TaW<sub>2</sub>N<sub>3</sub> (#187) by PBEsol => electronic density of states near the Fermi level (within about 0.2 eV) 0.409 states/eV per atom, arithmetic mean of the Voigt and Reuss shear moduli 192.7 GPa, Young's modulus E in the Hill approximation 496.3 GPa, C11 673.3 GPa, C12 189.6 GPa, C13 262.7 GPa
hcp hafnium (#194), P = 4.5 GPa by WC => electronic density of states near the Fermi level (within about 0.2 eV) 0.785 states/eV per atom, mean Fermi velocity ⟨v<sub>F</sub>⟩ 3.490 10⁵ m/s
AuCu3-type YIn3 (Pm-3m), on the lattice of YSn3 by r²SCAN (remark: doubtful) => electronic density of states near the Fermi level (within about 0.2 eV) 0.439 states/eV per atom
WSiC2 (P-4m2) by optB88-vdW => electronic density of states near the Fermi level (within about 0.2 eV) 0.474 states/eV per atom